Simulation summary

Crystal; Space group; Theory; Remark; Result
MgAu2Sn3; P-4m2; r²SCAN; -; "bulk modulus 76 GPa; shear modulus 18 GPa; Young's modulus 50 GPa"
ErS2; P2_1/c; HSE; 4f levels left out; computed band gap 1.01 eV
AgHg2InTe4; I-42m; HSEsol; -; net moment 0.00 μB/atom
MnFeRe2O8; P-1; HSE; -; band gap by HSE06 1.13 eV
Ta3Mn5Sn2; R-3m; r²SCAN; -; volume 15.9 Å³/atom
MgFeF6; C2; r2SCAN+U; -; computed band gap once filled with Li 4.21 eV
TiCrGeC; P6_3mc; r²SCAN; -; "density 6.06 g/cm³; energy above competing phases 29 meV/atom; cohesive energy 5.38 eV/atom; states at Fermi level 0.34 per eV per atom"
V2WI12; P-31m; r2SCAN+rVV10; -; energy of formation -0.42 eV/atom
Hg3BeTe4; P-43m; HSE; -; energy of formation -0.30 eV/atom
La2FeGaO6; R-3; r²SCAN; -; "density 6.91 g/cm³; energy above competing phases 18 meV/atom; cohesive energy 6.10 eV/atom"
Na2MnP; Cmcm; r²SCAN; -; energy of formation -0.34 eV/atom
BaSrZr2O6; P4/mmm; r²SCAN; -; net moment 0.00 μB/atom
LuSc(BO3)2; R-3; GGA-PBE; -; "density 5.14 g/cm³; energy above competing phases 0 meV/atom; cohesive energy 6.99 eV/atom"
Ruddlesden-Popper Sr3Cr2O7; -; r2SCAN+U; -; "largest atomic moment 1.65 μB; magnetisation 0.00 T; lead of parallel spins over the best other order -37 meV per magnetic atom"
Li5ZnSnSb; R3m; a fit to the RPA's screening (on r2SCAN's bands); -; inverse range of the screening 1.14 Å⁻¹
Nb2As; P6_3/mmc; GGA-PBE; -; volume 18.1 Å³/atom
potassium hexachloroniobate(V); R3; HSE; -; computed least direct gap 3.30 eV
K3Mn2F9; R3m; r2SCAN+U; -; energy of formation -2.88 eV/atom
Cu11O6; C2/m; r²SCAN; the magnetic order is undecided; "largest atomic moment 0.08 μB; magnetisation 0.03 T; size of the spin polarisation at Fermi level 36 %; lead of parallel spins over the best other order 1 meV per magnetic atom"
FeSeBr; Pmn2_1; r2SCAN+rVV10; -; "largest atomic moment 3.49 μB; magnetisation 0.00 T; lead of parallel spins over the best other order -365 meV per magnetic atom"
cobalt(IV) oxide; Pnma; r²SCAN; -; energy of formation -1.10 eV/atom
Ac2SeS2; Pnma; r2SCAN+D4; -; energy of formation -2.50 eV/atom
Li3MnP2; I-42d; r²SCAN; -; "density 2.35 g/cm³; energy above competing phases 52 meV/atom; cohesive energy 3.15 eV/atom; states at Fermi level 0.21 per eV per atom"
Na4Li; R-3m; r²SCAN; -; net moment 0.00 μB/atom